Computed values

AlN (aluminium nitride), vacancy–Hf complex (v_Al–Hf_Al), charge 0, spin 1, about Cs symmetry, nucleus: Al with 4 N at 1.87 to 1.89 Å, 1.87 Å from the atom with the most spin, mean of 2 alike, the lower in isotropic coupling's size of 2 such by PBEsol on HSE06 geometries (remark: the isotropic part lacks core polarization) → isotropic hyperfine parameter a for ²⁷Al -12.3 MHz, ²⁷Al anisotropic hyperfine constant b (A∥ = a + 2b) 0.54 MHz
α-aluminium oxide [R3̄c], Si–Hf complex (Si_Al–Hf_Al), charge +1, spin 1/2, about C3 symmetry, nucleus: Al with 6 O at 1.80 to 2.10 Å, 2.94 Å from the atom with the most spin, mean of 3 alike by HSE06 (remark: this charge is never the stable one; the isotropic part lacks core polarization) → isotropic hyperfine parameter a for ²⁷Al -3.02 MHz, ²⁷Al anisotropic hyperfine constant b (A∥ = a + 2b) 0.58 MHz